Computed values

Calculations on Ca3In4N2 (space group I4/mmm) with r2SCAN+rVV10 yield a charge-current spin polarization P_j (majority spin positive) of 0.0 %, an rms electron velocity at the Fermi level of 9.14 10⁵ m/s, a smallest principal plasma frequency of 0.75 eV, a resistivity scaling figure of merit ρ_0 × λ of 20.7 10⁻¹⁶ Ω m², a product of bulk resistivity and mean free path along the most favourable axis of 13.9 10⁻¹⁶ Ω m² and a resistivity × electron MFP, worst axis of 604.9 10⁻¹⁶ Ω m². Calculations on CsSnF3 (space group R3c) with r2SCAN+rVV10 yield a mass density of 4.65 g/cc, a decomposition energy (negative if stable) of 53 meV atom⁻¹ and a cohesive energy per atom of 4.09 eV per atom. With r2SCAN, from the optical spectrum, we obtain for Be3Zr2LuB3 (space group P-6m2) a conduction-electron plasma energy of 4.60 eV. Calculations on Ti2O3(OH)2·2H2O (space group C2/m) with the Bethe-Salpeter equation (on r2SCAN's bands) yield a BSE binding energy of the lowest singlet exciton of 1.336 eV, an energy of the first bright exciton relative to the lowest singlet exciton of 93 meV, an energy of the first non-dark singlet exciton relative to the lowest singlet of 93 meV, a first bright exciton's total oscillator strength of 1.63 per nm³, an oscillator strength f of the lowest-energy bright exciton, maximized over light polarization of 4.9 per nm³ and a ΔE_ST of 248.4 meV. With r2SCAN, of the electrons alone, at long wavelengths, we obtain for ZnNa2GeS4 (space group I-4) a n of 2.080 and a Δn of 0.001. With GGA-PBEsol, we obtain for PdAg2 (space group I4/mmm) a ΔH_f of 0.0 eV per atom. Calculations on SnAuLi2 (space group F-43m) with GGA-PBEsol yield a minimum eigenvalue of the electron-phonon resistivity tensor ρ_e-ph at 300 K of 9.96 μΩ cm, a ρ_max/ρ_min over crystal directions of 1.00, a resistivity due to phonon scattering at 77 K, calculated with Ziman's formula of 1.85 μΩ cm, a temperature coefficient of the phonon-limited resistivity at 300 K of 0.36 % per K, a τ_Drude(300 K) of 10.7 fs and a PBEsol plasma energy of 6.76 eV. Calculations on AlLiCl4 (space group I4_1/a) with time-dependent LDA yield a TDDFT principal electron energy-loss peak position of 19.8 eV.